Computed values

When the reaction O-H* + Ru(EtCp)2 → O-Ru(EtCp)* + EtCpH (Ru(EtCp)2 = bis(ethylcyclopentadienyl)ruthenium) at a full inhibitor layer of butanoic acid (bound by nPrCOOH + OH* → C4H7O2* + H2O; 3.4 per nm²), less one molecule per cell, on a-SiO2 (4.1 OH/nm²) (1.45 nm² surface unit cell) is calculated with optB88-vdW//r²SCAN+rVV10 (remark: not checked against measurements; an unconfirmed saddle; one patch of a glass that a learned potential made; the slab has a lower form), the apparent activation energy relative to the separated reactants is 0.71 eV and the surface reaction barrier starting from the adsorbed state is 1.76 eV.

We ran rev-vdW-DF2//r²SCAN+rVV10 on the reaction RuCp2 → C10H9Ru* + H* (by C-H scission, with the H going to the surface's N; RuCp2 = bis(cyclopentadienyl)ruthenium) at a full inhibitor layer of aniline (bound by aniline → C6H6N* + ½ H2; 4.5 per nm²) on bare TiN(100) (1.78 nm² cell) (remark: not checked against measurements; from a constrained structure, not a true saddle) and found that its apparent activation energy relative to the separated reactants is 4.44 eV and its transition-state energy difference between the inhibited and uninhibited surfaces (inhibited − uninhibited, each at its best site) is 4.03 eV.

When the reaction N-H* + HfCp(NMe2)3 → N-Hf(C5H5)(NMe2)2* + HNMe2 (HfCp(NMe2)3 = (cyclopentadienyl)tris(dimethylamido)hafnium) at a full inhibitor layer of benzenethiol (bound by PhSH + NH2* → C6H5S* + NH3; 3.4 per nm²), less one molecule per cell, on amorphous Si3N4 surface with 4.3 NH2 nm⁻² and 4.3 NH nm⁻² (1.16 nm² surface unit cell) is calculated with ωB97M-V//r²SCAN+rVV10 (remark: not checked against measurements; its edge-sharing tetrahedra may be unusually reactive; one patch of a glass that a learned potential made; the slab has a lower form), the apparent activation energy relative to the separated reactants is 0.67 eV, the surface reaction barrier starting from the adsorbed state is 1.66 eV, the transition-state energy difference between the inhibited and uninhibited surfaces (inhibited − uninhibited, each at its best site) is 1.21 eV, the reaction energy from the separated reactants to the adsorbed products is 0.50 eV and the overall reaction energy, separated reactants to separated products is 0.03 eV.

When the reaction MoCl5 → MoCl4* + Cl* at a full inhibitor layer of (dimethylamino)trimethylsilane (bound by SiMe3(NMe2) → SiC5H14N* + ½ H2; 2.0 per nm²) on bare (110) face of tungsten (1.48 nm² surface unit cell) is calculated with r²SCAN+rVV10 (remark: not checked against measurements; from a constrained structure, not a true saddle; the inhibitors move aside, over an unknown barrier), the apparent activation energy relative to the separated reactants is -5.63 eV, the surface reaction barrier starting from the adsorbed state is 0.21 eV and the transition-state energy difference between the inhibited and uninhibited surfaces (inhibited − uninhibited, each at its best site) is 1.13 eV.

When the reaction [C6H17N2Si]* + HfCp(NMe2)3 → NMe2* + [C6H17N2Si]Hf(C5H5)(NMe2)2* (HfCp(NMe2)3 = (cyclopentadienyl)tris(dimethylamido)hafnium) at a full inhibitor layer of bis(dimethylamino)dimethylsilane (bound by SiMe2(NMe2)2 → SiC6H17N2* + ½ H2; 1.9 per nm²) on bare (0001) face of ruthenium (1.57 nm² surface unit cell) is calculated with r²SCAN+rVV10 (remark: not checked against measurements; a structure isn't fully relaxed; from a constrained structure, not a true saddle), the apparent activation energy relative to the separated reactants is 2.48 eV and the surface reaction barrier starting from the adsorbed state is 3.28 eV.

We ran r²SCAN+rVV10 on the reaction Mo(MeCp)(CO)2(NO) → O* + C8H7MoNO2* (Mo(MeCp)(CO)2(NO) = dicarbonyl(methylcyclopentadienyl)(nitrosyl)molybdenum) at a full inhibitor layer of butanethiol (bound by BuSH → C4H9S* + ½ H2; 5.9 per nm²) on bare (110) face of molybdenum (1.54 nm² surface unit cell) (remark: not checked against measurements; the top may be a constrained point on the way into the layer) and found that its apparent activation energy relative to the separated reactants is 3.40 eV and its transition-state energy difference between the inhibited and uninhibited surfaces (inhibited − uninhibited, each at its best site) is 10.18 eV.

We ran r²SCAN+rVV10 on the reaction [C6H6N]* + Hf(OtBu)4 → OtBu* + [C6H6N]Hf(OtBu)3 (Hf(OtBu)4 = tetrakis(tert-butoxo)hafnium) at a full inhibitor layer of aniline (bound by aniline → C6H6N* + ½ H2; 5.4 per nm²), less one molecule per cell, on bare (111) face of copper (1.48 nm² surface unit cell) (remark: not checked against measurements; a higher saddle may lie on the way; a surface atom is drawn up, over an unknown barrier; an inhibitor lifts off the surface, over an unknown barrier; an unconfirmed saddle) and found that its apparent activation energy relative to the separated reactants is 2.29 eV and its surface reaction barrier starting from the adsorbed state is 3.13 eV.

We ran optB88-vdW//r²SCAN+rVV10 on the reaction O-H* + Ru(tmm)(CO)3 → O-Ru(CO)3(tmm·H)* (Ru(tmm)(CO)3 = tricarbonyl(trimethylenemethane)ruthenium) at a full inhibitor layer of acetic acid (bound by AcOH + OH* → C2H3O2* + H2O; 3.4 per nm²) on amorphous WO3 with 4.1 OH per nm² (a model of tungsten's native oxide) (1.46 nm² cell) (remark: not checked against measurements; an unconfirmed saddle; one patch of a glass that a learned potential made) and found that its apparent activation energy relative to the separated reactants is 0.52 eV, its surface reaction barrier starting from the adsorbed state is 1.48 eV and its transition-state energy difference between the inhibited and uninhibited surfaces (inhibited − uninhibited, each at its best site) is 0.39 eV.

When the reaction [C2H5O]* + Hf(NMe2)4 → NMe2* + [C2H5O]Hf(NMe2)3 (Hf(NMe2)4 = tetrakis(dimethylamido)hafnium) at a full inhibitor layer of ethanol (bound by EtOH + OH* → C2H5O* + H2O; 4.7 per nm²) on a-Ta2O5 (4.7 OH/nm²) (1.27 nm² surface unit cell) is calculated with optB88-vdW//r²SCAN+rVV10 (remark: not checked against measurements; from a constrained structure, not a true saddle; one patch of a glass that a learned potential made; the products lie above the transition state; the slab has a lower form), the apparent activation energy relative to the separated reactants is -0.64 eV.

We ran r²SCAN+rVV10 on the reaction Hf(NMe2)4 → C8H23HfN4* + H* (by C-H scission; Hf(NMe2)4 = tetrakis(dimethylamido)hafnium) at a full inhibitor layer of ethanol (bound by EtOH → C2H5O* + ½ H2; 5.4 per nm²) on bare (0001) face of cobalt (1.47 nm² surface unit cell) (remark: not checked against measurements; an unconfirmed saddle; the inhibitors move aside, over an unknown barrier) and found that its apparent activation energy relative to the separated reactants is 1.06 eV and its surface reaction barrier starting from the adsorbed state is 1.73 eV.

We ran r²SCAN+rVV10 on the reaction Si-O + H2S → Si-SH + H-O of one molecule with one Si-O bond in organosilica glass (SiCOH) with Si:CH3 = 3:2 (model composition Si27C18O45H54) (representative scissile bond of 1.62 Å, attacked Si center bearing 3 O and 1 C, departing O 2-fold coordinated by Si with a bond angle of 150°) (remark: barely checked against measurements; the glass is a bond-switching model; probably about 0.2 eV too low, to judge by coupled cluster on molecules) and found that its saddle-point energy (isolated molecule + pristine glass taken as zero) is 1.86 eV and its transition-state energy above the molecule's lowest state beside the bond is 2.21 eV.

When the reaction B-C + NH3 → B-NH2 + H-C of one molecule with one B-C bond in amorphous SiBCN with 8% H (modelled as Si28B24N54C8H10) (lowest found in a search over such bonds) is calculated with r²SCAN+rVV10 (remark: barely checked against measurements; the glass is a bond-switching model; this glass's gap and easiest reactions may be those of defects; probably about 0.2 eV too low, to judge by coupled cluster on molecules), the saddle-point energy (isolated molecule + pristine glass taken as zero) is -0.25 eV.